Simulation summary

[r²SCAN] Y at the [001] Σ13 (510) symmetric tilt grain boundary in bcc Mo, substituting for Mo 1.3 Å from the boundary plane, one solute atom per 0.76 nm² (remark: this method missed its lab check): segregation energy from a substitutional site in bulk Mo (negative if bound) = -0.59 eV
[PBEsol ΔSCF on r2SCAN+rVV10 geometries] unterminated 4H-SiC(11-20) surface, C atom (bonded to 3 H and N; the lower in binding energy of 2 such) of intact adsorbed SiMe3(NMe2), coverage 0.93 per nm² (remark: its lab check passed, but had no case like this; at best metastable, as a reacted form is lower): core-level C 1s binding energy (from the vacuum level of the adsorbate-free surface, calibrated to one measured line) = 290.79 eV, core-level C 1s binding-energy shift (relative to the substrate's own line) = 2.69 eV
[ωB97X-D3(BJ)] gas-phase reaction MoCp2 + C6H5OH → MoH(OC6H5)Cp2, second reactant: a molecular model of a phenolic hydroxyl; surface modeled: an oxidised carbon mask, or a resist: activation entropy at 298 K and 1 bar (from separated reactants, singlet path) = -197.9 J/(mol K), zero-point contribution to the activation enthalpy (from separated reactants, singlet path) = -2.1 kJ/mol
[HSE06] beta-Ga2O3 [C2/m, monoclinic], Au(Ga), charge -1, spin 1/2, on the Ga site with 6 O at a mean 2.00 Å, about C1 symmetry, nucleus: Au with 5 O at 2.09 to 2.42 Å, part of the defect and with the most spin (remark: transition-metal guests' couplings missed their lab check; the orbital term is left out, and may be large): isotropic ¹⁹⁷Au hyperfine coupling a = -192 MHz, axial ¹⁹⁷Au hyperfine coupling b (A∥ = a + 2b) = -26.7 MHz
[r2SCAN ΔSCF on r2SCAN+rVV10 geometries] pristine (110) facet of rutile-type SnO2, C atom (in C9H17HfN2; bonded to 3 H and N; C-N 1.41 Å) of reacted HfCp(NMe2)3 (split into C9H17HfN2 (on O) and C2H6N (on Sn)), coverage 0.78 per nm² (remark: its lab check passed, but had no case like this; other products may be lower): core-level C 1s binding energy (from the vacuum level of the adsorbate-free surface, calibrated to one measured line) = 291.95 eV
[rev-vdW-DF2//r2SCAN+rVV10] Hf(NMe2)4 adsorbed on bare diamond(100), with symmetric dimers (2×1), coverage 0.99 per nm², reacted: split into HfC8H23N4 (on C) and H (on C), 1 C-H bond opened (remark: the same calculation in r2SCAN+rVV10 missed its lab check; other products may be lower): reactive adsorption energy from the gas (negative if exothermic) = -6.04 eV
[PBEsol on rescaled r2SCAN geometries] Nb [Im-3m], free-standing 0.7 nm thick (110) film, 3 atomic layers, with 6.4 O atoms/nm² adsorbed in an ordered layer on the top face, 300 K, current along [001] (remark: not checked against measurements): ballistic conductance per width = 11.8 G₀/nm, ballistic conductance per cross-sectional area = 1.31 ×10¹⁵ S/m², ratio to the bulk's ballistic conductance per area = 0.665, ratio to the bulk's conductivity (at the same constant relaxation time) = 0.468, ratio to the clean film's ballistic conductance (along the same crystal direction) = 0.721
[one-shot HSE06 on r2SCAN+rVV10 orbitals and geometries] a free-standing (11-20) film of 6 cation layers cut from α (corundum, R-3c) Al2O3, indexed on a 4.8 × 4.8 × 13.0 Å cell, with 1 × (3 O replaced by 2 N) on each face per 36 Å² cell (remark: not checked against measurements): surface energy (mean of both faces, relative to the crystal and free NH3 and H2O at 0 K) = 4.2 J/m², energy relative to the bulk α (corundum, R-3c) phase and free NH3 and H2O at 0 K = 784.1 meV per cation, energy change from the bare film (per 3 O replaced by 2 N, taking up NH3 and giving off H2O, negative if favorable) = 4.691 eV, change in ionisation energy from the bare film (from the bulk band edge, mean of both faces) = -1.19 eV
[TASK] O vacancy in the near-interface region of amorphous SiO2 on a single MoS2 layer, 7.5 Å into the amorphous SiO2 from interface 1, at a site bonded to 2 Si (remark: one site in one model; one charge is only metastable; the same calculation in HSE06 missed its lab check): transition level above valence band of monolayer MoS2 (+1/0) = -1.19 eV
[r²SCAN] Al3Ir [P63/mmc], free-standing 0.92 nm diameter [10-10] nanowire, 32 atoms per repeat, as Al24Ir8, 300 K, current along the wire (remark: not checked against measurements; partly reconstructed from the ideal cut): ballistic conductance (Fermi level shifted by -0.2 eV) = 2.08 G₀, ballistic conductance (Fermi level shifted by -0.1 eV) = 2.62 G₀, ballistic conductance (Fermi level shifted by +0.1 eV) = 2.86 G₀, ballistic conductance (Fermi level shifted by +0.2 eV) = 3.82 G₀
[PBEsol ΔSCF on r2SCAN+rVV10 geometries] pristine Cu2O(111), Cl atom (in Cl2HSi; bonded to Si) of reacted SiHCl3 (split into Cl2HSi (on Cu and O) and Cl (on Cu)), coverage 0.81 per nm² (remark: not checked against measurements; another termination may be more stable; the surface is metastable, as it has a lower form; includes a rearrangement of the slab; other products may be lower; less sure, as electrons probably drifted into a level that the hole pulls down): core-level Cl 2p3/2 binding-energy shift (relative to Cl bonded to Si in gaseous SiHCl3) = -1.04 eV
[r2SCAN with half a core hole] low-density amorphous structure of InGaZnO4 at 4.75 grams per cubic centimetre, O atom (neighbours Zn at 2.00 Å (which has 4 O), Zn at 2.05 Å (4 O), In at 2.11 Å (6 O), In at 2.15 Å (5 O)), defect-free, quenched sample 6, 1 eV broadening, energy scale calibrated to ZnO's measured peak (remark: such values missed their lab check; a learned potential made the glass): onset of the O K-edge absorption (where the cross-section reaches 0.25 Mb) = 531.65 eV, centroid of the O K-edge absorption (over 528 to 548 eV) = 538.75 eV, peak energy of the O K-edge absorption (1st of 3 peaks) = 533.8 eV, peak energy of the O K-edge absorption (2nd of 3 peaks) = 537.8 eV, peak energy of the O K-edge absorption (3rd of 3 peaks) = 541.2 eV
[PBEsol + non-self-consistent spin-orbit coupling on rescaled r2SCAN geometries] HfSi2 (hafnium silicide) [Cmcm, orthorhombic], free-standing 1.89 nm thick (110) film, 32 atomic layers, both faces Si-terminated and cut 0.38 Å above the next Si layer, 300 K, current along [1-10] (remark: not checked against measurements): ballistic conductance per width (Fermi level shifted by -0.2 eV) = 3.58 G₀/nm, ballistic conductance per width (Fermi level shifted by -0.1 eV) = 3.93 G₀/nm, ballistic conductance per width (Fermi level shifted by +0.1 eV) = 3.88 G₀/nm, ballistic conductance per width (Fermi level shifted by +0.2 eV) = 3.66 G₀/nm
[r²SCAN] diffusion of the pair of substitutional Cl and a vacancy on Ir sites in bulk CsCl-type IrAl (remark: not checked against measurements): migration barrier = 4.92 eV
[HSE06] wurtzite AlN [P63mc], C on N's site next to C on N's site, in its lowest form at each charge (remark: the spin is unsure; not checked against measurements): transition level above valence band (+2/0) = 1.43 eV, pressure coefficient of the transition level's height above the valence band (+2/0) = -19 meV/GPa, pressure coefficient of the transition level's depth below the conduction band (+2/0) = 63 meV/GPa
[r²SCAN] amorphous indium zinc oxide with an atomic In:Zn ratio of 1:1, O atom (bonded to 3 In and 1 Zn; 2.61 Å from the defect) at an O vacancy holding one H (charge -1; as H on metal; the missing O was bonded to 1 In and 3 Zn; nearest metals Zn at 2.2 Å, Zn at 2.2 Å, Zn at 2.2 Å, In at 2.3 Å and Zn at 2.7 Å) (remark: such values missed their lab check; a learned potential made the glass; it may ionize in a larger cell; metals trap two of the electrons, and in HSE06 such forms are almost never as stable as charge +1): quadrupole coupling C_Q of ¹⁷O = 3.40 MHz, field-gradient asymmetry η = 0.88
[r2SCAN-D4//ωB97X-D3(BJ)] gas-phase dissociation YCl2(NHtBu) → YCl(NHtBu) + Cl (remark: not checked against measurements): bond dissociation energy at 0 K = 5.40 eV
[RPBE//r2SCAN+rVV10] Cl-covered Ge(001)-2×1, neutral S atom on Ge's site, 1.28 nm² cell (remark: r2SCAN+rVV10 missed its lab check; the dopant has lost some of that site's bonds): segregation energy from the ninth atomic layer to the fourth atomic layer (between the dimer rows) (negative if favourable) = -0.24 eV
[r²SCAN] HfN (hafnium nitride) [Fm-3m, cubic], C interstitial migration, at rest C takes a site of N and pushes that atom out, at the highest saddle for diffusion in three dimensions, C next to 4 N and 4 Hf: shortest C-N distance = 1.84 Å, shortest C-Hf distance = 2.00 Å, distance of C from the nearest ideal N site = 1.61 Å, length of C's hop = 0.62 Å
[DD-PBE0 on HSE06 geometries] ferroelectric orthorhombic HfO2, Y(Hf), charge +1, spin 1, about C1 symmetry, nucleus: O with 3 Hf at 2.13 to 2.27 Å and 1 O at 2.33 Å, with the most spin (remark: a lower, rearranged state exists; the defect's images may have set the spin's place; the electron may be partly the host's own): isotropic ¹⁷O hyperfine coupling a = -25.2 MHz, axial ¹⁷O hyperfine coupling b (A∥ = a + 2b) = -44.2 MHz, quadrupole coupling eQVzz/h of ¹⁷O = -8.54 MHz, net spin on the atom (in its Voronoi cell) = 0.566 electrons
[r²SCAN] ferroelectric LiNbO3 [R3c], interstitial Au (remark: the guest may have taken a host atom's site): distance from the Au atom to its nearest neighbour, O (charge +5) = 2.00 Å, distance from the Au atom to its nearest neighbour, O (charge +3) = 2.02 Å, distance from the Au atom to its nearest neighbour, O (charge +1) = 2.06 Å
[rev-vdW-DF2] Rh(acac)3* -> Rh(CH3C(O)CHC(CH2)O)(acac)2* + H* on Rh(211), CO precoverage 5.6 per nm², 1.78 nm² cell, acac: acetylacetonate: C-H distance in the transition state (breaking bond) = 1.45 Å, magnitude of the transition state's imaginary frequency (rigid slab) = 773 cm-1, net Bader charge on the adsorbate in the transition state = 0.35 e, zero-point correction to the forward barrier = -0.11 eV
[rev-vdW-DF2] O/β-Mo2N(001) (single adatom, clean surface): distance to the nearest Mo atom (at its lowest site) = 2.00 Å, height above the clean surface's outermost atom (at its lowest site) = 0.85 Å, Bader charge (at its lowest site) = -1.06 e, magnitude of its Hirshfeld spin moment (at its lowest site) = 0.00 μB
[r2SCAN + T-matrix and Boltzmann transport] β-Si3N4, Sr(Si), charge -2, Sr relaxed off the site, like an interstitial beside a vacancy, no free-carrier scattering, 1e20 defects/cm³, averaged over directions (remark: this method missed its lab check on dopants that give free carriers; the defect's scattering is probably a little low; this method makes the pure crystal's conductivity far too high): lattice thermal conductivity at 300 K (with only the defect's force-constant change) = 78.2 W/(m K)